Calculations on Co at the Ru(0001)/Ti(0001) coincidence interface (Γ = 1/1.01 atoms/nm², 16:13 interface supercell, twisted by 13.9°, Ti lattice strained 2.2% and 2.2%) with RPBE (remark: the same calculation in r2SCAN missed its lab check; an idealized interface, with no sites tried inside the Ti; the conductor would break within itself first) yield a Rice-Wang change in cleavage work per impurity atom (negative when embrittling), impurity left on the Ti side of the cleaved interface of 0.19 eV. With r2SCAN, we obtain for a tungsten-on-zirconium substitution (W_Zr) in ordered PbZr0.5Ti0.5O3 (R3m, No. 160) (remark: this charge state isn't settled) a tungsten Bader net charge at a total defect charge of 0 of 2.64 e. With PBE0-D3(BJ)//ωB97X-D3(BJ), we obtain for the reactant complex of the gas-phase reaction HfCpCl3 + SiH(NH2)3 → HfHCpCl2 + SiCl(NH2)3 (singlet; second reactant: a molecular model of a hydride on nitride; surface modeled: silicon nitride) (remark: not checked against measurements) an enthalpy change from the free reactants at 298 K of -66.5 kJ mol⁻¹. Calculations on interstitial Li in ZnInGaO4 (R3m) (ordered model, charge +1, no free-carrier scattering, 1e20 defects/cm³, averaged over directions) with PBEsol (partly with r²SCAN force constants) + T-matrix and Boltzmann transport (remark: the same calculation in r2SCAN missed its lab check on dopants that give free carriers; the defect's scattering is probably a little low; the real, disordered material conducts heat much less well) yield a κ_lat at room temperature with defect-induced IFC changes alone (defect mass set to zero) of 20.6 W/m-K. Calculations on substitutional Cl at the O site in a-InGaZnO with In:Ga:Zn = 1:1:2 (4-fold O site, pre-defect distances 1.97/2.07 Å to Zn and 2.13/2.29 Å to In) with DD-PBE0 (remark: a learned potential made the glass; not checked against measurements; one site in one model) yield a reaction energy for filling the oxygen vacancy with ½Cl2 (charge state 0 → +1, Fermi level at the CBM, negative if favorable) of -1.40 eV and a reaction energy for filling the oxygen vacancy with ½Cl2 (charge state +2 → +1, Fermi level at the CBM, negative if favorable) of -3.12 eV. Calculations on the product complex of the gas-phase abstraction PtF6 + CH3 → PtF5 + CH3F (doublet) with ωB97X-D3(BJ) yield a Pt-F bond length (bond that breaks during the reaction) of 2.11 Å, a Pt-F Mayer bond order (bond broken by the reaction) of 0.29, a d(C–F) for the bond formed by the reaction of 1.45 Å and a MBO of the C–F bond that forms in the reaction of 0.70. With r²SCAN ΔSCF on r²SCAN+rVV10 geometries, we obtain for an F atom (bonded to Si of the surface; accepting an H bond from N) of reacted XeF2 (split into Xe (with no bond to the surface), F (with no bond to the surface) and F (on Si)) on β-Si3N4(0001) with 6.0 NH2 and 6.0 NH per nm² (coverage 0.67 per nm²) (remark: not checked against measurements; other products may be lower) a F 1s CLS vs. Xe-bonded F in gas-phase XeF2 of -1.67 eV, a F 1s initial-state shift vs. Xe-bound F in XeF2(g) of -1.27 eV and a F 1s BE shift due to final-state effects, referenced to F bound to Xe in XeF2 vapor of -0.40 eV. With r²SCAN+rVV10, we obtain for the band of the symmetric Hf-Cl stretch of Cl bonded to Hf (one mode per cell) at the reacting site after the step Si-H* + HfCl4 → Si-HfCl3* + HCl on H-saturated Si0.5Ge0.5(100)-(2×1) with one H per dimerized surface atom (1.2 nm² surface cell) (remark: not checked against measurements; this method's intensities are noisy on Si and Ge, and weak ones by twofold or more; one random arrangement of the alloy; the product may have lower forms) an infrared intensity I⊥ (per cell, field perpendicular to the surface plane) of 9.2 km/mol. With B2GP-PLYP-D3(BJ)//ωB97X-D3(BJ), we obtain for the gas-phase dissociative ionization e⁻ + SiF4(py) → SiF4 + pyridine⁺ + 2 e⁻ (py: pyridine) (remark: not checked against measurements) a minimum energy thermochemically required for the reaction at 0 K of 9.49 eV. Calculations on 1,3-dimethylimidazol-2-ylidene adsorbed on Si(100)-(2×1), with one OH and one H on each dimer, and every OH on the same side of the row (undissociated, 0.85 molecules/nm²) with rev-vdW-DF2//r²SCAN+rVV10 (remark: not checked against measurements; at best metastable, as a reacted form is lower in r2SCAN+rVV10) yield a ΔE_ads (negative means binding) of -1.00 eV. With r2SCAN, we obtain for an O atom (bonded to 1 In and 2 Ga; 2.80 Å from the defect) at interstitial H (charge -1; as a hydroxyl; nearest metals Ga at 2.4 Å, Ga at 2.6 Å, Zn at 2.6 Å, In at 2.7 Å and In at 2.8 Å) in non-crystalline In–Ga–Zn oxide with [In]:[Ga]:[Zn] = 5:1:3 (remark: such values missed their lab check; a learned potential made the glass; it may ionize in a larger cell; metals trap two of the electrons, and in HSE06 such forms are almost never as stable as charge +1; includes a lasting rearrangement of the glass) an oxygen-17 quadrupolar coupling C_Q of 4.26 MHz and an electric field gradient asymmetry parameter of 0.46. Calculations on the reaction NO* → N* + O* on Si-terminated C49-TiSi2(021) (axes a < c < b) with rev-vdW-DF2 (remark: this method missed its lab check; the surface itself rearranges) yield an activation barrier relative to the adsorbed reactant of 0.06 eV.